Formula & Space group & Theory & Interband ε$_2$ at 0.5 eV & Interband ε$_2$ at 0.75 eV & Interband ε$_2$ at 1 eV & Interband ε$_2$ at 1.25 eV & Interband ε$_2$ at 1.5 eV & Interband ε$_2$ at 2 eV \\
\hline
hexagonal La$_3$AgGa$_3$Ge$_2$ & P$\bar{6}$2m & DFT (r2SCAN) & 49 & 52 & 38 & 31 & 30 & 30 \\